Computed values

With HSE06, we obtain for a vanadium dopant on a Ti site (site 2 of 3) in Ti5In6 [C2/m, No. 12] (sublattice concentration 1/15) a D(E) averaged from about 0.4 eV below to about 0.4 eV above E_F of 0.370 states/eV per atom, an electron spin polarization in an energy window around E_F of -3.79 % and a maximum spin magnetic moment on a single atom of 2.759 μB.
Calculations on a (101) slab of Ca2MgCu4 [I4/mcm, No. 140] (9.0 Å thick) with PET-OMAD-S (machine-learned potential) yield a specific surface energy of 0.9 J/m².
With PBEsol, we obtain for the (100) surface of Co2PtNi4 [Imm2] (6.3 Å film) a net magnetic moment μ of 1.0 μ_B/atom.
Calculations on Mn4PSb3 [Pm] with PBEsol yield a net magnetic moment μ of 1.0 μ_B/atom.
Calculations on the (010) surface of MnCr2WO8 [Cmmm] (9.6 Å film) with HSE06 (remark: not the ground state; doubtful) yield a computed energy gap of 0.5 eV.
With r2SCAN, we obtain for W2B [I4/mcm] a D(E) averaged from about 0.4 eV below to about 0.4 eV above E_F of 0.503 states/eV per atom.
With HSE06, we obtain for a neutral As-on-Al antisite (site 2 of 2) in In3Ga2Al3As8 [P222] (32-atom cell) a computed largest spacing between adjacent energy levels near the Fermi level of 0.294 eV and a computed HOMO-LUMO gap of 0.294 eV.
With PBEsol, we obtain for a neutral As-on-Ti antisite in ZrTiAs2Te2 [Imm2, No. 44] (30-atom cell, μ_i = μ_i(pure element)) a defect formation energy of 3.8 eV.